| Crystal | Symmetry | Functional | Result |
|---|---|---|---|
| NaTlBa2Br6 | R3 | r²SCAN+rVV10 | electrons per atom (filled shells, Tl 6s) 2.0; band centre from the valence band top (filled shells, Tl 6s) -3.17 eV; electrons per atom (filled shells, Tl 6p) 0.9; electrons per atom (filled shells, Ba 5p) 6.0; band centre from the valence band top (filled shells, Ba 5p) -11.66 eV; electrons per atom (filled shells, Br 4p) 5.7 |
| YAgAuSi2 | I-4m2 | r2SCAN meta-GGA | electrons per atom (filled shells, Y 4d) 2.2; band centre from the Fermi level (filled shells, Y 4d) -2.90 eV; electrons per atom (filled shells, Ag 4d) 9.7; band centre from the Fermi level (filled shells, Ag 4d) -5.94 eV; electrons per atom (filled shells, Au 5d) 9.6; band centre from the Fermi level (filled shells, Au 5d) -5.84 eV |
| Sc2Pd5Au5 | C2/m | r2SCAN meta-GGA | electrons per atom (filled shells, Sc 3d) 1.7; band centre from the Fermi level (filled shells, Sc 3d) -3.12 eV; electrons per atom (filled shells, Pd 4d) 9.4; band centre from the Fermi level (filled shells, Pd 4d) -2.82 eV; electrons per atom (filled shells, Au 5d) 9.7; band centre from the Fermi level (filled shells, Au 5d) -4.71 eV |
| NiH2P2O6·6H2O | P2_1/c | r²SCAN+U+rVV10 | electrons per atom (filled shells, O 2p) 5.0; band centre from the valence band top (filled shells, O 2p) -3.61 eV |
| CsAlH5As3O12 | Cc | r2SCAN meta-GGA | electrons per atom (filled shells, Cs 5p) 6.0; band centre from the valence band top (filled shells, Cs 5p) -5.50 eV; electrons per atom (filled shells, Al 3p) 0.7; band centre from the valence band top (filled shells, Al 3p) -4.26 eV; electrons per atom (filled shells, H 1s) 0.3; band centre from the valence band top (filled shells, H 1s) -6.63 eV |
| HfSe5 | Cmcm | r²SCAN+rVV10 | electrons per atom (filled shells, Hf 5d) 2.9; electrons per atom (filled shells, Se 4p) 4.2; band centre from the Fermi level (filled shells, Se 4p) -3.53 eV |
| C13H9ClO4 | P21 | r²SCAN+rVV10 | electrons per atom (filled shells, C 2p) 2.6; band centre from the valence band top (filled shells, C 2p) -5.57 eV; electrons per atom (filled shells, H 1s) 0.7; band centre from the valence band top (filled shells, H 1s) -5.61 eV; electrons per atom (filled shells, O 2p) 4.3; band centre from the valence band top (filled shells, O 2p) -4.54 eV |
| C4H8AgNO3S2 | P2_1/c | r²SCAN+rVV10 | electrons per atom (filled shells, Ag 4d) 9.8; band centre from the valence band top (filled shells, Ag 4d) -2.96 eV; electrons per atom (filled shells, C 2p) 3.1; band centre from the valence band top (filled shells, C 2p) -5.90 eV; electrons per atom (filled shells, O 2p) 4.5; band centre from the valence band top (filled shells, O 2p) -3.94 eV |
| Nd2Mn3Sb4S12 | P-1 | r2SCAN meta-GGA | electrons per atom (filled shells, S 3p) 4.8; band centre from the valence band top (filled shells, S 3p) -3.03 eV |
| Ba2LaAl2P4 | C2/m | r²SCAN+rVV10 | electrons per atom (filled shells, Ba 5p) 6.0; band centre from the Fermi level (filled shells, Ba 5p) -14.66 eV; electrons per atom (filled shells, La 5d) 2.1; electrons per atom (filled shells, La 4f) 0.2; band centre from the Fermi level (filled shells, La 4f) -2.60 eV; electrons per atom (filled shells, Al 3p) 1.9 |
| HfTa3C2 | P-3m1 | r2SCAN meta-GGA | electrons per atom (filled shells, Hf 5d) 3.0; band centre from the Fermi level (filled shells, Hf 5d) -2.45 eV; electrons per atom (filled shells, Ta 5d) 3.8; band centre from the Fermi level (filled shells, Ta 5d) -2.61 eV; electrons per atom (filled shells, C 2p) 3.3; band centre from the Fermi level (filled shells, C 2p) -4.24 eV |
| YNi2Sn | Fm-3m | r2SCAN meta-GGA | electrons per atom (filled shells, Sn 5p) 3.1; band centre from the Fermi level (filled shells, Sn 5p) -3.40 eV |
| MgHgSn2As4 | I-4 | r²SCAN+rVV10 | electrons per atom (filled shells, Hg 5d) 9.9; band centre from the valence band top (filled shells, Hg 5d) -6.86 eV; electrons per atom (filled shells, Sn 5s) 1.3; band centre from the valence band top (filled shells, Sn 5s) -8.00 eV; electrons per atom (filled shells, Sn 5p) 2.2; electrons per atom (filled shells, As 4s) 1.7 |
| CH2N6O2 | P-1 | r²SCAN+rVV10 | electrons per atom (filled shells, N 2p) 3.0; band centre from the valence band top (filled shells, N 2p) -4.67 eV |
| ordered CaAs0.5P0.5 | P-6m2 | r²SCAN+rVV10 | electrons per atom (filled shells, As 4s) 1.8; band centre from the valence band top (filled shells, As 4s) -10.48 eV; electrons per atom (filled shells, As 4p) 4.5; band centre from the valence band top (filled shells, As 4p) -2.36 eV; electrons per atom (filled shells, P 3p) 4.5; band centre from the valence band top (filled shells, P 3p) -2.64 eV |
| Zr5Si4 | P6_3/mcm | r2SCAN meta-GGA | electrons per atom (filled shells, Zr 4d) 3.2; band centre from the Fermi level (filled shells, Zr 4d) -1.98 eV; electrons per atom (filled shells, Si 3p) 2.9; band centre from the Fermi level (filled shells, Si 3p) -2.68 eV |
| YAu3Ga3 | P21/m | r2SCAN meta-GGA | electrons per atom (filled shells, Ga 4p) 2.2; band centre from the Fermi level (filled shells, Ga 4p) -3.70 eV |
| TiRh2 | Pnma | r2SCAN meta-GGA | electrons per atom (filled shells, Ti 3d) 2.7; band centre from the Fermi level (filled shells, Ti 3d) -2.72 eV; electrons per atom (filled shells, Rh 4d) 8.3; band centre from the Fermi level (filled shells, Rh 4d) -2.91 eV |
| Fe2Pt8Ag | C2/m | r2SCAN meta-GGA | electrons per atom (filled shells, Fe 3d) 6.4; band centre from the Fermi level (filled shells, Fe 3d) -3.97 eV; electrons per atom (filled shells, Pt 5d) 9.0; band centre from the Fermi level (filled shells, Pt 5d) -3.36 eV; electrons per atom (filled shells, Ag 4d) 9.8; band centre from the Fermi level (filled shells, Ag 4d) -4.54 eV |
| Nb2NiTe6 | C2/m | r²SCAN+rVV10 | electrons per atom (filled shells, Ni 3d) 8.9; band centre from the Fermi level (filled shells, Ni 3d) -1.74 eV; electrons per atom (filled shells, Nb 4d) 4.3; band centre from the Fermi level (filled shells, Nb 4d) -2.54 eV; electrons per atom (filled shells, Te 5s) 1.8; band centre from the Fermi level (filled shells, Te 5s) -11.38 eV |
| C6H14CuO8 | P21/c | r²SCAN+rVV10 | electrons per atom (filled shells, Cu 3d) 9.2; band centre from the valence band top (filled shells, Cu 3d) -1.99 eV; electrons per atom (filled shells, H 1s) 0.6; band centre from the valence band top (filled shells, H 1s) -6.06 eV; electrons per atom (filled shells, C 2p) 2.5; band centre from the valence band top (filled shells, C 2p) -6.05 eV |
| CsLaCdPo3 | Cmcm | r²SCAN+rVV10 | electrons per atom (filled shells, Cd 4d) 10; band centre from the valence band top (filled shells, Cd 4d) -8.52 eV; electrons per atom (filled shells, Po 6p) 4.8; band centre from the valence band top (filled shells, Po 6p) -1.51 eV |
| Cs2LiGdAt6 | Fm-3m | r²SCAN+rVV10 | electrons per atom (filled shells, Cs 5p) 6.0; band centre from the valence band top (filled shells, Cs 5p) -7.99 eV; electrons per atom (filled shells, Gd 5d) 1.9; band centre from the valence band top (filled shells, Gd 5d) -2.30 eV; electrons per atom (filled shells, Gd 4f) 7.1; band centre from the valence band top (filled shells, Gd 4f) -4.94 eV |
| Rb3Tl2AgCl6 | C2/m | r²SCAN+rVV10 | electrons per atom (filled shells, Rb 4p) 6.0; band centre from the valence band top (filled shells, Rb 4p) -9.45 eV; electrons per atom (filled shells, Tl 6s) 1.9; band centre from the valence band top (filled shells, Tl 6s) -3.11 eV; electrons per atom (filled shells, Tl 6p) 0.8; electrons per atom (filled shells, Ag 4d) 10 |
| CaZn2Ga2 | I4/mmm | r2SCAN meta-GGA | electrons per atom (filled shells, Zn 3d) 10; band centre from the Fermi level (filled shells, Zn 3d) -7.47 eV; electrons per atom (filled shells, Ga 4s) 1.4; band centre from the Fermi level (filled shells, Ga 4s) -6.58 eV; electrons per atom (filled shells, Ga 4p) 3.2; band centre from the Fermi level (filled shells, Ga 4p) -2.59 eV |
| Nb3Cr8Al | P3m1 | r2SCAN meta-GGA | electrons per atom (filled shells, Nb 4d) 4.2; band centre from the Fermi level (filled shells, Nb 4d) -2.24 eV; electrons per atom (filled shells, Cr 3d) 5.2; band centre from the Fermi level (filled shells, Cr 3d) -1.93 eV; electrons per atom (filled shells, Al 3p) 2.3; band centre from the Fermi level (filled shells, Al 3p) -3.14 eV |
| YPdP | P63/mmc | r2SCAN meta-GGA | electrons per atom (filled shells, Y 4d) 2.0; band centre from the Fermi level (filled shells, Y 4d) -3.39 eV; electrons per atom (filled shells, Pd 4d) 9.3; band centre from the Fermi level (filled shells, Pd 4d) -4.10 eV; electrons per atom (filled shells, P 3p) 3.9; band centre from the Fermi level (filled shells, P 3p) -3.97 eV |
| Zr2CoCuGe2 | P3m1 | r2SCAN meta-GGA | electrons per atom (filled shells, Zr 4d) 3.2; band centre from the Fermi level (filled shells, Zr 4d) -2.96 eV; electrons per atom (filled shells, Co 3d) 7.9; band centre from the Fermi level (filled shells, Co 3d) -2.08 eV; electrons per atom (filled shells, Cu 3d) 9.7; band centre from the Fermi level (filled shells, Cu 3d) -4.22 eV |
| Ti5Pt4Au | P4/mmm | r2SCAN meta-GGA | electrons per atom (filled shells, Ti 3d) 2.9; band centre from the Fermi level (filled shells, Ti 3d) -2.08 eV; electrons per atom (filled shells, Pt 5d) 8.9; band centre from the Fermi level (filled shells, Pt 5d) -4.21 eV; electrons per atom (filled shells, Au 5d) 9.6; band centre from the Fermi level (filled shells, Au 5d) -5.30 eV |
| SnGeS2 | Pmn21 | r²SCAN+rVV10 | electrons per atom (filled shells, Sn 5s) 1.8; band centre from the valence band top (filled shells, Sn 5s) -5.60 eV; electrons per atom (filled shells, Sn 5p) 1.8; electrons per atom (filled shells, Ge 4s) 1.8; band centre from the valence band top (filled shells, Ge 4s) -7.09 eV; electrons per atom (filled shells, Ge 4p) 2.0 |
| Y3Pd2Cu | P2_1/m | r2SCAN meta-GGA | electrons per atom (filled shells, Y 4d) 2.0; band centre from the Fermi level (filled shells, Y 4d) -2.09 eV; electrons per atom (filled shells, Pd 4d) 9.3; band centre from the Fermi level (filled shells, Pd 4d) -3.50 eV; electrons per atom (filled shells, Cu 3d) 9.7; band centre from the Fermi level (filled shells, Cu 3d) -3.21 eV |
| La3Au2Sn2 | C2/m | r2SCAN meta-GGA | electrons per atom (filled shells, La 5d) 2.1; band centre from the Fermi level (filled shells, La 5d) -2.20 eV; electrons per atom (filled shells, La 4f) 0.2; band centre from the Fermi level (filled shells, La 4f) -1.83 eV; electrons per atom (filled shells, Au 5d) 9.6; band centre from the Fermi level (filled shells, Au 5d) -4.91 eV |